amorphous InGaZnO4, O atom (bonded to 2 In and 2 Ga; 2.54 Å from the defect) at an O vacancy (charge +2; the missing O was bonded to 1 In, 1 Ga and 1 Zn; nearest metals Ga at 2.3 Å, In at 2.5 Å, Zn at 2.7 Å, Ga at 2.7 Å and Ga at 3.2 Å); DFT (r2SCAN) (remark: such values missed their lab check; a learned potential made the glass); quadrupole coupling C_Q of ¹⁷O: 4.34 MHz; field-gradient asymmetry η: 0.71